N2 O1 Sc1 Ta1 in P4mm, no. 99
functional: HSE
remark: doubtful
reciprocal of the direction-averaged inverse hole effective mass: 0.585 mₑ

Sr3In2Ge4 in C2/m
functional: r²SCAN
crystal density: 5.393 g cm⁻³
mean nearest-neighbor separation: 2.842 Å
lattice constant a: 12.91 Å
cell length b: 4.314 Å
lattice parameter c: 9.302 Å
β (conventional cell): 111.5 deg

Ga1 H3 in R-3c, no. 167, at 10 gigapascals
functional: WC
atomic volume: 7.0 Å^3/atom

Mo3Cu in Pm-3n, on the lattice of Mo3Pt
functional: HSE
mean density of states in a window of roughly ±0.2 eV centred on E_F: 0.616 states/eV per atom